Pb5Ba3 [#63] was studied in hybrid DFT (HSE06), where its computed band gap equals 0.00 eV. The (100) face of CuAl2-type FeGe2 (11.6 Å film) was studied in hybrid DFT (HSE06), where its magnetic moment equals 0.71 μB per atom. SnZrSiGeO8 [#119] was studied in BLYP, where its electron effective mass equals 0.38 electron masses. W substituting for Mo (next to 3 S and 3 Se) in TaMoS3Se [P1] (1 in 4) was studied in rVV10, where its density of states within about 0.4 eV of the Fermi level equals 0.518 states/eV per atom. Within DFT (PBEsol), the (100) face of Al2Ga3InN6 [#5] (14.4 Å film) is found to have an electron affinity of 4.26 eV. The (100) face of Sc4AsTe3 [#139] (11.4 Å film) was studied in HSEsol, where its computed band gap equals 0.00 eV. MnCaCsCl6 [#5] was studied in DFT (PBEsol), where its lowest optical phonon at the zone centre (negative if imaginary) equals 29.65 cm⁻¹. The (110) surface of zinc-blende AlAs [F-43m] (8.0 Å film) was studied in PBEsol+D3(BJ), where its ionization energy equals 5.38 eV. When AlAs (F-43m) is measured, the ionisation energy is 6 eV.